Simulation summary

Task: estimate the optB88-vdW//rev-vdW-DF2 result for the reaction N2H4* → 2 NH2* on Ru(0001) precovered with 1.3 (EtCp) per nm² (1.59 nm² cell) (remark: the same calculation in rev-vdW-DF2 missed its lab check on clean surfaces' barriers).
Answer: intrinsic activation energy of the surface step, from the adsorbed reactant 0.27 eV and activation energy of the reverse reaction from the separately adsorbed products 2.00 eV

Q: What does RPBE//rev-vdW-DF2 give for the reaction PFO* → PO* + F* on Mo(110)?
A: The intrinsic activation energy of the surface step, from the adsorbed reactant is 0.74 eV.

Task: estimate the rev-vdW-DF2 result for Si2H6* → SiH3SiH2* + H* on Mo-precovered, Si-terminated tetragonal MoSi2(112) (19.4 Mo/nm²) (1.24 nm² cell) (remark: this method missed its lab check on clean surfaces' barriers; the surface itself rearranges; the layer rearranges into a lower form than its reference; an adsorbed state may be short-lived; it may split as it lands; only an estimate, as no saddle converged).
Answer: intrinsic activation energy of the surface step, from the adsorbed reactant 0.07 eV

Q: What does RPBE//rev-vdW-DF2 give for dissociation of adsorbed SiCl2I2 into SiCl2I* and I* on Si-terminated C54 TiSi2(111) (remark: the reactant is unbound in this method, so this means little)?
A: The intrinsic activation energy of the surface step, from the adsorbed reactant is 0.25 eV.

Q: What does r²SCAN+rVV10//rev-vdW-DF2 give for CH3C(CH)NCHCHN(ads) → CH3C(C)NCHCHN(ads) + H(ads) on NiAl(110) with mixed Al/Ni termination (remark: the same calculation in rev-vdW-DF2 missed its lab check)?
A: The intrinsic activation energy of the surface step, from the adsorbed reactant is 0.80 eV.

Task: estimate the r²SCAN+rVV10//rev-vdW-DF2 result for surface decomposition of SiFI3* to SiFI2* + I* on the Si termination of NiSi2(111) (remark: the same calculation in rev-vdW-DF2 missed its lab check; the saddle is mainly another motion than the bond's breaking).
Answer: intrinsic activation energy of the surface step, from the adsorbed reactant 0.31 eV and apparent activation energy relative to the gas-phase reactant -0.37 eV

Task: estimate the r²SCAN+rVV10//rev-vdW-DF2 result for the elementary step CH3N(CH2)CH2CH(CH3)O* → CH3CH(O)CH2N(CH2)CH2* + H* on the Ni-terminated (100) surface of δ-Ni2Si (axes b < a < c) (remark: the same calculation in rev-vdW-DF2 missed its lab check).
Answer: intrinsic activation energy of the surface step, from the adsorbed reactant 0.70 eV

Q: What does r²SCAN+rVV10//rev-vdW-DF2 give for the reaction MoH(Cp)* → MoH* + (Cp)* on Mo/N-terminated β-Mo2N(001) (remark: the same calculation in rev-vdW-DF2 missed its lab check; only an estimate, as no saddle converged)?
A: The intrinsic activation energy of the surface step, from the adsorbed reactant is 1.56 eV.

Task: estimate the rev-vdW-DF2 result for the elementary step Al(C2H5)Cl* → Al(C2H5)* + Cl* on the Al-terminated (110) surface of γ-TiAl (remark: this method missed its lab check).
Answer: intrinsic activation energy of the surface step, from the adsorbed reactant 0.17 eV

Task: estimate the r²SCAN+rVV10//rev-vdW-DF2 result for Al(CH3)Cl* dissociation into AlCl* and CH3* on the Al/Sc-terminated Al3Sc(111) surface (remark: the same calculation in rev-vdW-DF2 missed its lab check).
Answer: intrinsic activation energy of the surface step, from the adsorbed reactant 1.14 eV

Task: estimate the r²SCAN+rVV10//rev-vdW-DF2 result for the surface reaction SiCl3N(CH3)2_ads → N(CH3)2_ads + SiCl3_ads on Mo5Si3(110), Si termination (remark: the same calculation in rev-vdW-DF2 missed its lab check; only an estimate, as no saddle converged; further bonds break past the saddle).
Answer: intrinsic activation energy of the surface step, from the adsorbed reactant 0.57 eV and apparent activation energy relative to the gas-phase reactant -0.05 eV

Q: What does rev-vdW-DF2 give for NH2_ads → NH_ads + H_ads on aluminum-terminated Al3Ta(110) (remark: this method missed its lab check)?
A: The intrinsic activation energy of the surface step, from the adsorbed reactant is 1.46 eV.